First-principles data

| crystal | symmetry | case | method | largest spin moment on one atom [μB] |
|---|---|---|---|---|
| Li2CoGeO4 | P2/m, monoclinic | - | PBE | 2.537 |
| holmium oxytelluride | P-3m1, trigonal | using the Ho2O2Se cell parameters | PBEsol | 3.755 |